When unstrained Si (phase not stated) is measured, the electron mass is 0.19 m_e (light electrons (smaller of two masses)). Calculations on 4H-silicon (P6$_3$/mmc) (biaxial ε$_∥$ = +2%, (11-20) plane) with rSCAN yield an electron effective mass of 0.31 electron masses. With DFT-PBE, we obtain for orthorhombic Ga$_4$P$_3$Sb (Amm2) (+1% [100] uniaxial strain) a longest distance from P to its first shell of neighbours of 2.478 Å and a mean transverse strain of -0.216 %. Calculations on AlIn3P4 (P-43m) with DFT-PBEsol yield a shear modulus (Hill average) of 34.74 GPa, a Young's modulus (Hill average) of 89.68 GPa, an elastic constant C11 of 101.6 GPa, an elastic constant C12 of 56.27 GPa and an elastic constant C44 of 46.23 GPa. Calculations on rhombohedral Sb$_2$Te$_3$ (antimony tritelluride) (R-3m) (+1.5% [11-20] uniaxial strain) with DFT (LDA) yield a lowest optical phonon at the zone centre (negative if imaginary) of 52.52 cm⁻¹. With SevenNet-0 (machine-learned potential), we obtain for monoclinic TaNSe (P2$_1$/c) (remark: doubtful: it relaxed to a cell whose proportions differ from the given one's by over 8%) a bulk modulus of 132 GPa. Calculations on tetragonal Co$_3$Ni$_4$Cu (P4mm) (+2% [100] uniaxial strain) with DFT-PBE yield a volume of 11.1 Å³ per atom. With DFT-PBEsol, we obtain for trigonal KAgBr$_2$ (P-3m1) (biaxial ε$_∥$ = -0.75%, (0001) plane) a lattice constant a of 4.204 Å, a lattice constant c of 7.281 Å, a density of 4.572 g/cm³, a mean distance to the nearest neighbour of 2.954 Å, a shortest distance from K to its first shell of neighbours of 3.223 Å and a longest distance from K to its first shell of neighbours of 3.640 Å. Calculations on trigonal Ge$_2$As$_2$Te$_5$ (P-3m1) (+0.5% [11-20] uniaxial strain) with rev-vdW-DF2 yield a volume of 27.7 Å³ per atom. With PET-OMat-S (machine-learned potential), we obtain for Co2Ni2SnSi7 (Fmm2) a lowest optical phonon at the zone centre (negative if imaginary) of 124.5 cm⁻¹. With LDA+U, we obtain for tetragonal HfGeO$_4$ (hafnium germanate) (P-4m2) an electron effective mass of 0.25 electron masses. With CHGNet 0.3.0 (machine-learned potential), we obtain for HfTi2VO8 (Pmmm) (+1.8% shear strain between [010] and [001]) an energy relative to the unstrained cell of 0.395 meV/atom and a shear stress of 0.631 GPa. With SevenNet-0 (machine-learned potential), we obtain for tetragonal Ta$_2$CN (P4/nmm) (biaxial ε$_∥$ = +1%, (100) plane) a volume of 11.2 Å³ per atom.